First-principles data

gaseous Te(SiMe3)Cl⁺, doublet, cation of: chloro(trimethylsilyl)tellurium by ωB97X-D3(BJ) → Te-Si distance 2.613 Å, Te-Cl distance 2.260 Å, Cl-Te-Si angle 95 degrees
gaseous Te(SiH3)2 by PBE0-D3(BJ) → Te-Si distance (centre to ligand) 2.493 Å, intrinsic atomic orbital charge on the central Te -0.17 e, Bader charge on the central Te -0.88 e